First-principles data

α-cristobalite SiO₂(101) with single silanols (one OH per surface Si) at 4.9 per nm², reaction O-AlMe(OiPr)* + OH → O-Al(OH)(OiPr)* + Me (ligand's substitution by a radical; following O-H* + AlMe2(OiPr) → O-AlMe(OiPr)* + CH4; the grafted Al is bonded to one O and one OH of the surface), 1.63 nm² cell; RPBE//r²SCAN+rVV10 (remark: not checked against measurements); reaction energy (from the separated reactants to the separated products): -1.92 eV; reaction energy (from the separated reactants to the adsorbed products, before desorption): -1.99 eV; desorption energy of the gaseous product: 0.06 eV
Ru(C₂H₄)F₄(ads) → RuF₄(ads) + C₂H₄(ads) on mixed-terminated (Al/Ru) RuAl(110); RPBE//rev-vdW-DF2 (remark: this method puts whole depositions too far uphill); reaction energy (each species adsorbed separately): -0.33 eV
otherwise clean Si(001)-2×1 at ε∥ = +3.0%, reaction SiH2Cl* → SiHCl* + H* (decomposition of an adsorbed fragment; the group's H moves to a surface Si atom that is three or more bonds from its site, and its Si atom bonds to a surface Si atom that is two bonds from its site) at the two atoms of one dimer (Si-SiH2Cl and Si-Cl), 2.51 nm² cell; rev-vdW-DF2//r²SCAN+rVV10 (remark: not checked against measurements; a bare dimer is flat rather than buckled in some state; on this stretched face a flat dimer may be lower; the reference surface relaxed to a lower form); reaction energy: -0.69 eV; reaction energy (to the product, at the best site found): -0.56 eV
reaction HCOOH* → HCO* + OH* on Rh(111) precovered with 1.3 acac per nm², 1.57 nm² cell, acac: acetylacetonate; rev-vdW-DF2 (remark: not checked against measurements); reaction energy (each species adsorbed separately): -0.12 eV
the reaction CHC(O)CCHO* → CHCC(CH)O* + O* on Ir(100); r²SCAN+rVV10//rev-vdW-DF2 (remark: not checked against measurements); reaction energy (each species adsorbed separately): 0.24 eV
otherwise bare Si(001)-2×1 surface with rebonded SB-type steps, reaction Cl* + H* → HCl(g) (recombinative desorption) at the two atoms of the upper terrace's last dimer (Si-Cl and Ge-H), 4.73 nm² cell; r²SCAN+rVV10 (remark: not checked against measurements; a bare dimer is flat rather than buckled in some state; a structure isn't fully relaxed; other bonds change too; the steps were kept buckled, though a level form with spins is lower in some methods); reaction energy (to the separated products): 2.39 eV
reaction Si2H6* → 2 SiH3* on Co/Si-terminated CoSi(100) precovered with 0.6 iPr-dad per nm², 1.56 nm² cell, iPr-dad: 1,4-diisopropyl-1,4-diazabutadiene; RPBE//rev-vdW-DF2 (remark: not checked against measurements; it may split as it lands); reaction energy (each species adsorbed separately): -0.28 eV
reaction Zr(CH3O)(MeCp)2(CH3)* → Zr(CH3O)(MeCp)(CH3)* + (MeCp)* on Si-terminated ZrSi2(021) (axes c < a < b); rev-vdW-DF2 (remark: this method puts whole depositions too far uphill); reaction energy (each species adsorbed separately): -0.73 eV
reaction Al(EtCp)(CH3)* → Al(CH3)* + (EtCp)* on Al-terminated Ni2Al3(10-11); rev-vdW-DF2 (remark: this method puts whole depositions too far uphill; an adsorbate's ring lies on the surface, and has nearly left its metal); reaction energy (each species adsorbed separately): -0.94 eV
chlorine loss from adsorbed MoOCl (MoOCl* → MoO* + Cl*) on the Mo/Si-terminated (110) slab of tetragonal MoSi₂; r²SCAN+rVV10//rev-vdW-DF2 (remark: this method puts whole depositions too far uphill); reaction energy (each species adsorbed separately): 1.41 eV
CH₃CH₂CH₃* → CH₃CHCH₃* + H* on η2-CuAl(001) (Al/Cu-terminated, axis convention b < c < a); RPBE//rev-vdW-DF2 (remark: not checked against measurements); reaction energy (each species adsorbed separately): 0.24 eV
elementary step O₂* → 2O* on Ru(0001) in the presence of 2.9 PF₃* per nm², 1.02 nm² cell; rev-vdW-DF2 (remark: not checked against measurements; an adsorbed state may be short-lived); reaction energy (each species adsorbed separately): -3.76 eV